Calculated properties

bare Ge(111), with adatoms and rest atoms (2×2), etch step COF2(g) → COF (on 1 Ge) + F (on 1 Ge) (COF2 breaking its C-F bond), 1.66 nm² cell | r²SCAN+rVV10 | ZPE correction to the reactant adsorption energy 0.01 eV | change in zero-point energy from the separated reactants to the product -0.03 eV
clean wurtzite ZnO(10-10) surface, ligand transfer O* + TaF5 → O-TaF4* + F*, which hands F to a top Zn atom (originally bonded to 3 O), 1.34 nm² cell | r²SCAN+rVV10 | zero-point correction to the adsorption energy before reaction 0.03 eV | zero-point vibrational energy correction to the reaction energy, separated reactants to product 0.02 eV
bare monoclinic HfO2(001), etch step Cl2(g) → Cl (on 1 Hf and 1 O) + Cl (on 2 Hf), with the surface's Hf-O formed, and Hf-O parted (Cl2 breaking its Cl-Cl bond), 1.06 nm² cell | r²SCAN+rVV10 (remark: the surface is metastable, as it has a lower form) | zero-point correction to the adsorption energy before reaction 0.03 eV | zero-point vibrational energy correction to the reaction energy, separated reactants to product 0.03 eV
α-cristobalite SiO2(101) with a single-silanol surface concentration of 4.9 × 10¹⁴ cm⁻², reaction O-AlBr2* + NH3 → O-AlBr(NH2)* + HBr (co-reactant's ligand exchange; following O-H* + AlBr3 → O-AlBr2* + HBr; the grafted Al is bonded to one O and one OH of the surface), 1.63 nm² cell | r²SCAN+rVV10 (remark: includes a rearrangement of the surface) | zero-point energy correction to the adsorption energy before reaction 0.11 eV
β-phase Si3N4 (0001) surface functionalized with NH2 at 6.0 groups/nm² and NH at 6.0 groups/nm², etch step (*N)2(*NH)SiBr + HCl(g) → (*N)2SiBrCl···*NH2 (HCl adding across the Si-N back bond (to *NH)), 1.50 nm² cell | r²SCAN+rVV10 (remark: a lower adsorbed state, with the proton already passed, may exist) | ZPE correction to the reactant adsorption energy 0.04 eV
Si(100)-(2×1), with one H on each dimer atom, reaction Si-H* + Ge(OEt)4 → Si-Ge(OEt)3* + EtOH (ligand exchange on a hydrogen-ended surface), 1.18 nm² cell | r²SCAN+rVV10 | zero-point energy correction to the adsorption energy before reaction 0.00 eV | change in zero-point energy from isolated reactants to isolated products 0.07 eV
(0001) surface of GaN with an Cl : top-Ga ratio of 3 : 4, etch step *GaCl + HF(g) → *GaCl-F + H (on 1 N) (HF splitting its H-F bond), at a site where one Ga atom starts bonded to N at 1.94, N at 1.95, N at 1.97, Cl at 2.17 Å, 1.05 nm² cell | r²SCAN+rVV10 (remark: the polar slab has an unscreened field) | zero-point correction to the adsorption energy before reaction 0.06 eV | zero-point vibrational energy correction to the reaction energy, separated reactants to product 0.13 eV
Cl/Si0.5Ge0.5(100)-(2×1) at a coverage of one Cl on each dimer atom, etch step (*Ge)(*Si)GeCl2 + H(g) → (*Si)GeHCl2 + *Ge• (H• breaking the Ge-Ge back bond; once the site has reacted with 1 Cl2), at a site with one Ge that starts bonded to Cl at 2.18, Cl at 2.27, Si at 2.44 and Ge at 2.52 Å, whose 2.52 Å bond breaks, 1.22 nm² cell | r²SCAN+rVV10 (remark: includes the strain of a crowded layer; one random arrangement of the alloy) | ZPE correction to the reactant adsorption energy 0.02 eV